When a (110) slab of HfV₂O₆ (C2/m, No. 12) (12.9 Å thick film) is calculated with r²SCAN+D3(BJ), the net spin moment is 0.22 μ_B/atom. We ran HISS on a (100) slab of Cs₂RbMnO₄ (Imm2, No. 44) (6.3 Å thick film) and found that its CBM depth below vacuum is 1.45 eV.